Simulation summary

1. Mg2AgGaTe4 (I-42m): DFT-r2SCAN electron band mass 0.17 m0
2. GaInZrSc (P4mm, No. 99): SevenNet-l3i5 (machine-learned potential) (remark: doubtful: it relaxed to a cell whose proportions differ from the given one's by over 8%) stiffness matrix element C44 25.90 GPa, ν (Hill average) 0.377, longitudinal wave velocity of the polycrystalline aggregate 4.206 km/s, speed of sound (shear waves, polycrystal) 1.868 km/s, Debye characteristic temperature from elastic data 228.3 K
3. RhTa (Pmma, No. 51), constrained to the MoRh lattice: DFT-r2SCAN (remark: without LO-TO splitting) highest phonon wavenumber at q = 0 (without LO–TO splitting) 250 cm^-1
4. CuMoV2 (Fm-3m, No. 225): DFT-PBEsol (remark: without LO-TO splitting) highest phonon wavenumber at q = 0 (without LO–TO splitting) 257 cm^-1
5. Mg3BeSe4 (I-42m, No. 121): MS-B86bl reciprocal of the direction-averaged inverse hole effective mass 0.536 m0
6. Pd5Co (P-62m, No. 189): DFT-r2SCAN atomic volume 14.5 Å³ per atom
7. AlCu2W (P4mm, No. 99): HSE03 average DOS within approximately ±0.2 eV of the Fermi level 0.335 states/eV per atom, average electron speed at the Fermi level 5.591 10⁵ m/s
8. Ir3Sc4 (R-3m, No. 166): DFT-r2SCAN ΔHf -1.01 eV per atom
9. Nb3Sr2KO10 (P4/mmm, No. 123): SevenNet-l3i5 (machine-learned potential) (remark: doubtful: the cell is unstable against strain in DFT) stiffness matrix element C11 255.2 GPa, stiffness matrix element C12 35.29 GPa, stiffness matrix element C13 51.35 GPa, stiffness matrix element C33 111.0 GPa, stiffness matrix element C44 -51.71 GPa
10. GaTl2La3 (P-3m1, No. 164): PET-MAD-S 1.6 (machine-learned potential) ΔHf -0.54 eV per atom
11. NiTi3N (Cmcm, No. 63), constrained to the Zr3NiN lattice: PET-OMat-S (machine-learned potential) frequency of the lowest Γ-point optical mode (negative values denote imaginary frequencies) 80.75 cm^-1
12. InCuPt2 (Pmmm, No. 47): LAK atomic volume 16.2 Å³ per atom
13. LaNa2KI6 (R3, No. 146), (0001) plane strained biaxially by +0.5%: DFT-r2SCAN frequency of the lowest Γ-point optical mode (negative values denote imaginary frequencies) 31.47 cm^-1, average high-frequency dielectric constant 3.220, static refractive index n(0) averaged over directions 1.794, birefringence Δn (ne − no) 0.000
14. Ca4KSb3 (P4/mmm, No. 123): MACE-MPA-0 (machine-learned potential) frequency of the lowest Γ-point optical mode (negative values denote imaginary frequencies) -38.33 cm^-1
15. ZnMg4S2Te3 (Imm2, No. 44): DFT-HSE06 theoretical band gap 2.63 eV
16. AgFr2Cl5 (P4/mmm, No. 123): DFT-PBEsol theoretical band gap 0.00 eV
17. Be3Zn2Se2Te3 (R3m): DFT-PBEsol atomic volume 22.2 Å³ per atom
18. In2EuO4I (P4/mmm, No. 123): DFT-PBEsol ΔHf -1.69 eV per atom
19. CuSn (Cmcm, No. 63): DFT-PBEsol average DOS within approximately ±0.2 eV of the Fermi level 0.347 states/eV per atom, average electron speed at the Fermi level 10.48 10⁵ m/s, direction-averaged Drude plasma frequency 8.337 eV, direction-averaged resistivity scaling figure of merit (ρ0λ) 8.808 10⁻¹⁶ Ω m², energy relative to the P63/mmc phase 55.67 meV/atom
20. hcp Pd: PET-OMAD-S (machine-learned potential) G_VRH 34.23 GPa, Young's modulus (Voigt–Reuss–Hill average) 97.03 GPa, stiffness matrix element C11 254.2 GPa, stiffness matrix element C12 202.8 GPa, stiffness matrix element C13 141.1 GPa, stiffness matrix element C33 285.2 GPa [observed: Pd (fcc, Fm-3m): shear modulus = 46.1 GPa, Young's modulus = 123 GPa]
21. Au3In (Pmmn): PET-MAD-S 1.6 (machine-learned potential) frequency of the lowest Γ-point optical mode (negative values denote imaginary frequencies) 39.09 cm^-1
22. Cr4VTi (F-43m, No. 216): DFT-PBEsol K0 230 GPa
23. AlB2P2Sb (P3m1, No. 156): DFT-PBEsol K0 107 GPa
24. Sc3Se2S2 (C2/m, No. 12), (001) plane strained biaxially by +3%: DFT-r2SCAN (remark: without LO-TO splitting) highest phonon wavenumber at q = 0 (without LO–TO splitting) 296 cm^-1